First-principles data

When matlockite-type SrBrF (space group P4/nmm) is calculated with HSEsol, the V/N is 21.2 A^3/atom.
When RbNa2Zn3As3 (space group P-62m) is calculated with r²SCAN, the V/N is 24.8 A^3/atom.
When (PBrCl2)(POBr3) (space group P-1) is calculated with r2SCAN+D4, the V/N is 29.6 A^3/atom.
We ran r2SCAN+rVV10 on elpasolite Cs2KCoF6 and found that its V/N is 17.0 A^3/atom.
When NaLa2Ni2N3 (space group I4/mmm) is calculated with PBE, the V/N is 16.6 A^3/atom.
When K3NbSe4 (space group Cmc2_1) is calculated with PBE, the V/N is 34.1 A^3/atom.
When PtAu7In2 (space group Cmmm) is calculated with r²SCAN, the V/N is 17.8 A^3/atom.
We ran r²SCAN on Ba2ZrGeO6 (space group R-3m) and found that its V/N is 14.0 A^3/atom.